First-principles data

crystal	symmetry	functional	result
La2MgPd5	I4mm	r2SCAN	La 5d projected DOS at the Fermi level (states/eV per La atom) 0.49; La 4f projected DOS at the Fermi level (states/eV per La atom) 0.063; Pd 4d projected DOS at the Fermi level (states/eV per Pd atom) 0.17
monoclinic NaCrZr2F11	C2/m	r²SCAN+U	electron density-of-states effective mass 16 m_0; Nc at 300 K 1.6e+21 per cm³; gap to the next-higher conduction band in the same spin channel 0.08 eV; hole DOS effective mass 29 m_0; valence-band effective DOS at 300 K 3.9e+21 per cm³; splitting between the top valence band and the next same-spin band 1.03 eV